Calculated properties

1. CsLa2Pa2As5 (R-3m): GGA-PBE calculated band gap 0.00 eV
2. intermetallic Ru2Os2Ir3 (P-3m1): r²SCAN calculated band gap 0.00 eV
3. BaAgSb (P63/mmc): r²SCAN calculated band gap 0.30 eV
4. Th3In (Pm-3m): GGA-PBE calculated band gap 0.00 eV
5. Tl3IBr2 (P4/mmm): HSE06 calculated band gap 2.42 eV
6. TlCu5Se3 (thallium copper selenide) (P21/m): GGA-PBEsol calculated band gap 0.12 eV
7. TlAlO2 (thallium aluminum oxide) (R32): HSE06 calculated band gap 3.47 eV
8. wurtzite CdSe (P63mc): HSE06 calculated band gap 1.54 eV; vs experiment: band gap = 1.74 eV (α, 298 K)
9. SrPb(BO3)2 (R-3): HSE06 calculated band gap 3.66 eV
10. Tl2Sn2S5 (thallium tin sulfide) (C2/c): HSE06 calculated band gap 2.12 eV; vs experiment: band gap = 1.17 eV
11. Ba2Ca2Ti2O7(O2) (Pc): r²SCAN calculated band gap 2.83 eV
12. Ba3Cd2Zn4O9 (barium cadmium zinc oxide) (Immm): HSE06 calculated band gap 2.26 eV
13. cesium hexachlorogermanate (Fm-3m): HSE06 calculated band gap 3.41 eV
14. NbCu2P2 (niobium copper phosphide) (P-3m1): r²SCAN calculated band gap 0.00 eV
15. bismuth zinc titanate (I4mm): rev-vdW-DF2 calculated band gap 1.63 eV
16. Li2ZnO2 (lithium zinc oxide) (P42/nmc): HSE06 calculated band gap 4.28 eV